Calculated properties

Formula, System, Theory, Remark, Result
reaction MoCp(CO)2(NO)* → MoCp(CO)2* + NO* on Mo(321), -, rev-vdW-DF2, "this method missed its lab check; it probably has a faster way to split; only an estimate, as no saddle converged", activation barrier from the adsorbed reactant 0.59 eV; energy of the transition state relative to the gas-phase reactant -5.73 eV
elementary step CH₂NH* + * → CHNH* + H* on Ru(101̄5), -, rev-vdW-DF2, this method missed its lab check, activation barrier from the adsorbed reactant 0.36 eV; energy of the transition state relative to the gas-phase reactant -1.99 eV
the reaction N2H4* → 2 NH2* on Rh(211), -, rev-vdW-DF2, this method missed its lab check, activation barrier from the adsorbed reactant 0.36 eV; energy of the transition state relative to the gas-phase reactant -1.43 eV
the reaction Al(Me-amd)(CH3)2* → Al(Me-amd)(CH3)* + CH3* on Al/Ir-terminated IrAl(110), "Me-amd: N,N'-dimethylacetamidinate", optB88-vdW//rev-vdW-DF2, "the same calculation in rev-vdW-DF2 missed its lab check; the barrier may be too low, as DFT didn't follow the whole path", activation barrier from the adsorbed reactant 0.50 eV; energy of the transition state relative to the gas-phase reactant -1.50 eV
scission of surface-bound CCHCH₂CCCHCHC into surface-bound CHCHCCCH₂CHC and a carbon adatom on Ir(111), -, r2SCAN+rVV10//rev-vdW-DF2, the same calculation in rev-vdW-DF2 missed its lab check, activation barrier from the adsorbed reactant 1.78 eV
BH₂N(CH₃)₂(ads) → N(CH₃)₂(ads) + BH₂(ads) on W(110), -, rev-vdW-DF2, "this method missed its lab check; the barrier may be too low, as DFT didn't follow the whole path", activation barrier from the adsorbed reactant 1.16 eV; energy of the transition state relative to the gas-phase reactant -1.58 eV
Al(C₂H₅)₂F* → Al(C₂H₅)₂* + F* on Al/Ni-terminated NiAl(110), -, r2SCAN+rVV10//rev-vdW-DF2, the same calculation in rev-vdW-DF2 missed its lab check; the top lies below the separated reactants or products, activation barrier from the adsorbed reactant 0.56 eV; energy of the transition state relative to the gas-phase reactant -1.12 eV
N(CH₃)₃* → CH₃N(CH₂)CH₃* + H* on Al/Rh-terminated RhAl(110), -, rev-vdW-DF2, this method missed its lab check, activation barrier from the adsorbed reactant 0.79 eV; energy of the transition state relative to the gas-phase reactant -0.23 eV
surface reaction CH₃CHCH_ads → CH₃CCH_ads + H_ads on tetragonal MoSi₂(110) terminated by both Mo and Si atoms, -, RPBE//rev-vdW-DF2, -, activation barrier from the adsorbed reactant 0.40 eV